Calculated properties

pristine surface of amorphous InGaZnO4, surface O atom (bonded to Ga, and to Si of the adsorbate; 0.5 Å below the adsorbate-free surface's top heavy atom) beside reacted Si2Cl6 (split into Cl5Si2 (on O and Zn) and Cl (on Ga)), at a coverage of 0.86/nm²
functional: r2SCAN+rVV10
remark: one small patch, and a learned potential made the glass; other products may be lower
d_O-Ga: 1.80 angstrom
length of the O-Si bond to the adsorbed species: 1.58 angstrom